According to r2SCAN+rVV10, a Cl atom (in BCl2; bonded to B, and to Al of the surface) of the adsorbed product of the step BCl3 → BCl2* + Cl* on clean α-Al₂O₃(0001) surface (at a coverage of 0.73/nm²) (remark: the product may have lower forms) has an interatomic distance between bonded Cl and B atoms of 1.82 Å, an adsorbate–substrate bond distance d(Cl–Al) of 2.40 Å and a height above the topmost non-hydrogen atom of the adsorbate-free surface of 2.6 Å.